Formula; Case; Theory; Remark; Result
one additional B atom incorporated in an amorphous MoN matrix; in one cell, at the most stable site, with nearby atoms N 1.45, N 1.46, N 1.47, Mo 2.47, Mo 2.47, Mo 2.48 Å away; r2SCAN; a learned potential made the glass; "B net atomic charge (Bader partitioning) 2.15 e; rough estimate of the partial volume of boron 0.1 Å^3; maximum host-atom displacement (N atom) 0.99 Å"
B1 MgO; interstitial H atom neighboring a B-for-Mg substitution, charge 0, atom: B with 1 H at 1.14 Å, 3 O at 1.56 Å and 3 Mg at 2.51 Å, part of the defect; r2SCAN; -; net Bader charge on B in the ground state 2.16 e